Calculations on one chlorine atom captured by a single vacancy in Pd (space group Fm3̄m) with r2SCAN+rVV10 on rescaled r2SCAN geometries (remark: not checked against measurements; run without spin, though r2SCAN would give the crystal moments) yield a log10 of the vacancies per host atom needed to trap half of the Cl (100 °C) of -46.5, a log10 of the vacancies per host atom needed to trap half of the Cl (400 °C) of -26.7 and a log10 of the vacancies per host atom needed to trap half of the Cl (800 °C) of -17.5.

Calculations on Cl bound to the Ti vacancy in TiSi₂ (space group Fddd) with PBEsol on rescaled r2SCAN geometries (remark: not checked against measurements) yield a log10 of the vacancies per host atom needed to trap half of the Cl (100 °C) of -41.8, a log10 of the vacancies per host atom needed to trap half of the Cl (400 °C) of -23.5 and a log10 of the vacancies per host atom needed to trap half of the Cl (800 °C) of -15.0.

Calculations on Cl trapped at a vacancy of Ni in NiSi (space group Pnma) with PBEsol on rescaled r2SCAN geometries (remark: not checked against measurements; the small cell strains the interstitial, raising its energy) yield a log10 of the vacancies per host atom needed to trap half of the Cl (100 °C) of -27.8, a log10 of the vacancies per host atom needed to trap half of the Cl (400 °C) of -15.6 and a log10 of the vacancies per host atom needed to trap half of the Cl (800 °C) of -9.9.

With PBEsol on rescaled r2SCAN geometries, we obtain for Cl bound to the Au vacancy in AuAl₂ (space group Fm3̄m) (remark: not checked against measurements; it has a very soft mode at the vacancy, so its vibrations are rough) a log10 of the vacancies per host atom needed to trap half of the Cl (100 °C) of -35.3, a log10 of the vacancies per host atom needed to trap half of the Cl (400 °C) of -19.9 and a log10 of the vacancies per host atom needed to trap half of the Cl (800 °C) of -12.8.